Mn3CrS6 (space group R-3) | r2SCAN | mean atomic volume: 18.2 A^3/atom
Ca2LaAgF8 (space group I4/mmm) | r2SCAN | mean atomic volume: 14.6 A^3/atom
C12H12FN5O3 (space group P-1) | r2SCAN+rVV10 | mean atomic volume: 9.0 A^3/atom
Gd3Au3Bi4 (space group I-43d) | r2SCAN+rVV10 | mean atomic volume: 25.8 A^3/atom
RbLi2CeI6 (space group R3) | r2SCAN+U | mean atomic volume: 40.3 A^3/atom
Ca2Pt3ZnSi4 (space group P-4m2) | r2SCAN | mean atomic volume: 17.4 A^3/atom
Ca2NiPtO6 (space group C2/m) | r2SCAN+U | mean atomic volume: 11.4 A^3/atom
TlAgBaCl6 (space group P312) | r2SCAN+rVV10 | mean atomic volume: 29.7 A^3/atom
KTlNbCl6 (space group P-31c) | r2SCAN+rVV10 | mean atomic volume: 30.2 A^3/atom
K3Ce2PaTe6 (space group C2/m) | r2SCAN+rVV10 | mean atomic volume: 37.4 A^3/atom
TlCuIO6 (space group P312) | r2SCAN | mean atomic volume: 12.3 A^3/atom
Ca7ZrN6 (space group Ibam) | r2SCAN | mean atomic volume: 17.3 A^3/atom
Ca2MgZn4In3 (space group P-4m2) | r2SCAN | mean atomic volume: 22.4 A^3/atom
Cs4Zn2PbGe (space group Amm2) | r2SCAN | mean atomic volume: 41.9 A^3/atom
YAsP4 (space group P21/m) | r2SCAN | mean atomic volume: 21.1 A^3/atom
Rb2Mo3As3 (space group P-6m2) | r2SCAN+rVV10 | mean atomic volume: 26.0 A^3/atom
Ba8Bi5Br (space group I-4) | r2SCAN+rVV10 | mean atomic volume: 42.0 A^3/atom
Zr4Nb2In3C3 (space group C2/c) | r2SCAN | mean atomic volume: 17.4 A^3/atom
Y2GeCl2 (space group P-3m1) | r2SCAN+rVV10 | mean atomic volume: 26.2 A^3/atom
K3SbBr6 (space group P21/c) | r2SCAN+rVV10 | mean atomic volume: 34.6 A^3/atom
LaIn3Te4 (space group R-3m) | r2SCAN+rVV10 | mean atomic volume: 33.0 A^3/atom
CaVGe3 (space group P63/mmc) | r2SCAN | mean atomic volume: 18.7 A^3/atom
Ca3Ni7C2 (space group R-3m) | r2SCAN | mean atomic volume: 13.0 A^3/atom
Pd5AuP2 (space group Immm) | r2SCAN | mean atomic volume: 15.6 A^3/atom